DFT results

When BaCuTe2O7 in Ama2, no. 40 is calculated with r2SCAN and HSE06, the max. longitudinal piezo coefficient e is 0.73 C/m², the piezoelectric coefficient d33 maximized over crystal orientation is 3.0 pC/N, the max. shear d coefficient is 4.0 pC/N, the absolute value of the hydrostatic piezoelectric modulus dh is 4.1 pC/N, the effective g33 along the optimum direction is 24.2 mV m/N and the (k_t²)_max is 1.3 %.
We ran r2SCAN on ullmannite-type BiIrTe and found that its max. longitudinal piezo coefficient e is 0.16 C/m², its piezoelectric coefficient d33 maximized over crystal orientation is 1.2 pC/N, its max. shear d coefficient is 2.1 pC/N, its absolute value of the hydrostatic piezoelectric modulus dh is 0.0 pC/N, its effective g33 along the optimum direction is 4.4 mV m/N and its (k_t²)_max is 0.0 %.
When Ba4Bi2O in I4mm, no. 107 is calculated with r2SCAN+rVV10 and r2SCAN, the max. longitudinal piezo coefficient e is 0.73 C/m², the piezoelectric coefficient d33 maximized over crystal orientation is 17.3 pC/N, the max. shear d coefficient is 15.4 pC/N, the absolute value of the hydrostatic piezoelectric modulus dh is 9.0 pC/N, the effective g33 along the optimum direction is 97.8 mV m/N and the (k_t²)_max is 5.9 %.
We ran r2SCAN+rVV10 and r2SCAN on SrSn3Se4 in Pm, no. 6 and found that its max. longitudinal piezo coefficient e is 1.09 C/m², its piezoelectric coefficient d33 maximized over crystal orientation is 40.7 pC/N, its max. shear d coefficient is 50.3 pC/N, its absolute value of the hydrostatic piezoelectric modulus dh is 23.0 pC/N, its effective g33 along the optimum direction is 94.0 mV m/N and its largest thickness-shear coupling k² is 8.1 %.
We ran r2SCAN on Ti2Ni2InBi in I-42d, no. 122 and found that its max. longitudinal piezo coefficient e is 1.01 C/m², its piezoelectric coefficient d33 maximized over crystal orientation is 8.5 pC/N, its max. shear d coefficient is 14.8 pC/N, its absolute value of the hydrostatic piezoelectric modulus dh is 0.0 pC/N, its effective g33 along the optimum direction is 29.3 mV m/N and its (k_t²)_max is 1.8 %.
When Zn2In2O5 in R3m, no. 160 is calculated with r2SCAN, the max. longitudinal piezo coefficient e is 0.15 C/m², the piezoelectric coefficient d33 maximized over crystal orientation is 1.7 pC/N, the max. shear d coefficient is 3.4 pC/N, the absolute value of the hydrostatic piezoelectric modulus dh is 0.3 pC/N, the effective g33 along the optimum direction is 17.3 mV m/N and the (k_t²)_max is 0.1 %.
When CrAsTe in P213 is calculated with r2SCAN and PBEsol+U, the max. longitudinal piezo coefficient e is 0.06 C/m², the piezoelectric coefficient d33 maximized over crystal orientation is 0.7 pC/N, the max. shear d coefficient is 1.1 pC/N, the absolute value of the hydrostatic piezoelectric modulus dh is 0.0 pC/N, the effective g33 along the optimum direction is 3.3 mV m/N and the (k_t²)_max is 0.0 %.
When Cs2S5 in P2_12_12_1, no. 19 is calculated with r2SCAN+rVV10 and r2SCAN, the max. longitudinal piezo coefficient e is 0.01 C/m², the absolute value of the hydrostatic piezoelectric modulus dh is 0.0 pC/N, the (k_t²)_max is 0.0 %, the largest thickness-shear coupling k² is 0.4 %, the maximum e31,f of a clamped film is 0.09 C/m² and the largest energy harvesting figure of merit e31,f²/ε is 0.13 GPa.